compound & symmetry & case & theory & remark & mean phonon-defect scattering rate from the force-constant change alone (2 THz) [ns⁻¹] & mean phonon-defect scattering rate from the force-constant change alone (3 THz) [ns⁻¹] & mean phonon-defect scattering rate from the force-constant change alone (4 THz) [ns⁻¹] & mean phonon-defect scattering rate from the force-constant change alone (6 THz) [ns⁻¹] & mean phonon-defect scattering rate from the force-constant change alone (8 THz) [ns⁻¹] & mean phonon-defect scattering rate from the force-constant change alone (12 THz) [ns⁻¹] \\
\hline
4H-SiC & P63mc & Te on C's site, 4H polytype, quasi-cubic (k) C site, neutral, 1e20 defects/cm³ & r2SCAN + T-matrix and Boltzmann transport & this method missed its lab check & 0.11 & 0.64 & 2.5 & 53 & 160 & 120 \\